Calculated properties

r²SCAN+rVV10 with HSE06 band edges gives P63/mmc MoSe2(0001) on C2/m AlNbO4(001) a band offset VBM(MoSe2) − VBM(AlNbO4) of 3.02 eV and a band offset CBM(MoSe2) − CBM(AlNbO4) of -0.699 eV.
derived from HSE06 and from an estimate of the branch point (r²SCAN) gives ordered Cd0.125Zn0.875Se (F-43m) a shifted branch-point energy relative to the valence band maximum of 1.522 eV.
r²SCAN+rVV10 predicts that P63mc CdSe(11-20) on Cmcm Al2TiO5(011), fit 2 has a separation work of 0.273 J m⁻², a shortest nearest-neighbour distance across the interface of 2.54 Å and an interface dipole of 0.0649 eV.
r²SCAN+rVV10 predicts that monolayer MoSi2N4 on PdBi2 has a work per unit area to rigidly separate the interface of 0.308 J m⁻², a vertical distance between the monolayer and the surface of 3.62 Å, a work function Φ of the contact of 3.85 eV and a VL shift on addition of the two-dimensional layer of -0.205 eV.